MACE-MPA-0+D3(BJ) (machine-learned potential) run on VF5 (Cc), at 1.5 GPa finished: lowest ω_opt(Γ) (< 0 if imaginary) = -29.68 cm-1
BEEF-vdW run on MoB2 (Pmmn) (remark: without LO-TO splitting) finished: maximum zone-center phonon frequency (no LO-TO splitting) = 751 cm-1
DFT-LDA run on SrCaZnGa (F-43m), using the SrCaMgGa cell parameters finished: density of states N(E) averaged over approximately E_F ± 0.2 eV = 0.680 states/eV per atom
PET-OMat-S (machine-learned potential) run on InGa2BP4 (R3m), -0.5% biaxial strain in the (0001) plane finished: mean atomic volume = 20 A^3/atom